DFT results

According to HSE06 on r²SCAN geometries, an O atom (bonded to 2 In and 2 Zn; to 1 In and 3 Zn without the defect; 2.81 Å from the defect) at an O vacancy holding one H (charge -1; as H on metal; the missing O was bonded to 1 In and 3 Zn; nearest metals Zn at 1.9 Å, Zn at 2.1 Å, Zn at 2.1 Å, In at 2.2 Å and Zn at 3.1 Å) in amorphous ternary oxide containing indium and zinc in a mole ratio of 1 to 3 (remark: such values missed their lab check; a learned potential made the glass; it may ionize in a larger cell; metals trap two of the electrons, and in HSE06 such forms are almost never as stable as charge +1) has a quadrupole coupling C_Q of ¹⁷O of -3.14 MHz. According to LAK on r²SCAN geometries, an O atom (bonded to 3 In; 1.79 Å from the defect) at interstitial H (charge -1; as a hydroxyl; nearest metals Zn at 2.5 Å, In at 2.6 Å, In at 2.9 Å, In at 2.9 Å and In at 3.0 Å) in amorphous ternary oxide containing indium and zinc in a mole ratio of 5 to 1 (remark: such values missed their lab check; a learned potential made the glass; it may ionize in a larger cell; metals trap two of the electrons, and in HSE06 such forms are almost never as stable as charge +1) has a quadrupole coupling C_Q of ¹⁷O of 3.54 MHz.